[r²SCAN] ScMoN2 (P63/mmc): ΔEf = -1.23 eV/atom